BaYAgSeS<sub>2</sub> (P2<sub>1</sub>/m) / DD-RSH-CAM with spin-orbit coupling / theoretical excess of the least direct gap over the band gap by DD-RSH-CAM: 0.07 eV
CdZn<sub>2</sub>F<sub>6</sub> (P4<sub>2</sub>/mnm) / DD-RSH-CAM with spin-orbit coupling / theoretical excess of the least direct gap over the band gap by DD-RSH-CAM: 0.15 eV